First-principles data

formula, space group, theory, result, measured
thorium ditelluride, No. 62, r2SCAN+rVV10, ρ_calc 8.56 g/cm^3; formation energy with respect to competing phases -44 meV/atom; cohesive energy per atom 5.21 eV atom⁻¹, -
MgZrTa2N4, No. 164, r2SCAN, ρ_calc 10.27 g/cm^3; formation energy with respect to competing phases 69 meV/atom; cohesive energy per atom 6.78 eV atom⁻¹; density of states at the Fermi level 0.07 per eV per atom, -
Ba3LaZr4Sb4, No. 129, r2SCAN, ρ_calc 5.95 g/cm^3; formation energy with respect to competing phases 142 meV/atom; cohesive energy per atom 4.45 eV atom⁻¹; density of states at the Fermi level 0.49 per eV per atom, -
LiLaBi4O12, No. 11, r2SCAN+rVV10, ρ_calc 7.44 g/cm^3; formation energy with respect to competing phases 102 meV/atom; cohesive energy per atom 4.22 eV atom⁻¹, -
Zr6Ta2C7, No. 225, r2SCAN, ρ_calc 8.32 g/cm^3; formation energy with respect to competing phases 64 meV/atom; cohesive energy per atom 7.77 eV atom⁻¹; density of states at the Fermi level 0.35 per eV per atom, -
TaNi5, No. 216, r2SCAN, ρ_calc 11.37 g/cm^3; formation energy with respect to competing phases 20 meV/atom; cohesive energy per atom 5.41 eV atom⁻¹; density of states at the Fermi level 0.68 per eV per atom, -
Y3Ge5Br, No. 59, r2SCAN+rVV10, ρ_calc 5.99 g/cm^3; formation energy with respect to competing phases 40 meV/atom; cohesive energy per atom 4.78 eV atom⁻¹; density of states at the Fermi level 0.27 per eV per atom, -
HfTiNb2C4, No. 65, r2SCAN, ρ_calc 8.48 g/cm^3; formation energy with respect to competing phases 17 meV/atom; cohesive energy per atom 7.64 eV atom⁻¹; density of states at the Fermi level 0.29 per eV per atom, -
LiCa3YMg3S8, R-3m, r2SCAN, ρ_calc 2.79 g/cm^3; formation energy with respect to competing phases 25 meV/atom; cohesive energy per atom 4.60 eV atom⁻¹, -
Na9Ir8O24, R-3, r2SCAN, ρ_calc 6.96 g/cm^3; formation energy with respect to competing phases 23 meV/atom, -
HfGaSb, P4/nmm, r2SCAN+rVV10, ρ_calc 9.77 g/cm^3; formation energy with respect to competing phases 134 meV/atom; cohesive energy per atom 4.57 eV atom⁻¹; density of states at the Fermi level 0.68 per eV per atom, -
Ba3Pu2O7, No. 36, r2SCAN+rVV10, ρ_calc 7.90 g/cm^3; formation energy with respect to competing phases -3 meV/atom; cohesive energy per atom 6.13 eV atom⁻¹, -
CaHgSe2, No. 58, r2SCAN, ρ_calc 5.92 g/cm^3; formation energy with respect to competing phases 16 meV/atom; cohesive energy per atom 3.18 eV atom⁻¹, -
Na7Fe9O18, No. 2, r2SCAN+U+rVV10, ρ_calc 4.23 g/cm^3; formation energy with respect to competing phases 57 meV/atom, -
β-Ta3Ge, -, r2SCAN+rVV10, ρ_calc 14.94 g/cm^3; formation energy with respect to competing phases -40 meV/atom; cohesive energy per atom 7.61 eV atom⁻¹; density of states at the Fermi level 0.47 per eV per atom, "Ta3Ge (Fe3P type, I-4): density = 14.83 g/cm³ (X-ray density, X-ray powder diffraction)"
Ni4Ga3Te, No. 160, r2SCAN, ρ_calc 8.26 g/cm^3; cohesive energy per atom 3.89 eV atom⁻¹; density of states at the Fermi level 0.547 per eV per atom, -
Y3Cu5, No. 189, r2SCAN, ρ_calc 6.18 g/cm^3; formation energy with respect to competing phases 82 meV/atom; cohesive energy per atom 4.14 eV atom⁻¹; density of states at the Fermi level 0.56 per eV per atom, -
Hf8BC3N4, No. 166, PBEsol, ρ_calc 13.23 g/cm^3; formation energy with respect to competing phases 40 meV/atom; density of states at the Fermi level 0.22 per eV per atom, -
Mg2Hg8SeS9, No. 81, r2SCAN+rVV10, ρ_calc 6.65 g/cm^3; formation energy with respect to competing phases 52 meV/atom; cohesive energy per atom 2.48 eV atom⁻¹, -
CaLu2ZrSeS5, P1, r2SCAN+rVV10, ρ_calc 4.99 g/cm^3; formation energy with respect to competing phases 59 meV/atom; cohesive energy per atom 5.67 eV atom⁻¹, -
Ca5Pt2, C2/c, r2SCAN, ρ_calc 4.82 g/cm^3; formation energy with respect to competing phases -5 meV/atom; cohesive energy per atom 3.85 eV atom⁻¹; density of states at the Fermi level 0.53 per eV per atom, -
Hf5O9F2, No. 4, r2SCAN, ρ_calc 9.54 g/cm^3; cohesive energy per atom 7.48 eV atom⁻¹, -
ZnGa2SnAs2P2, No. 5, r2SCAN+rVV10, ρ_calc 4.96 g/cm^3; formation energy with respect to competing phases 24 meV/atom; cohesive energy per atom 3.40 eV atom⁻¹, -
RbMgBO3, No. 14, r2SCAN, ρ_calc 3.11 g/cm^3; formation energy with respect to competing phases 29 meV/atom; cohesive energy per atom 5.44 eV atom⁻¹, -